Computed values

Q: What does r2SCAN, intrinsic part, bands filled at 300 K give for ullmannite-type NiSbSe?
A: The σSH (r2SCAN, spin ∥ spin current) is 93 ħ/e S/cm and the r2SCAN SHC is 286 ħ/e S/cm.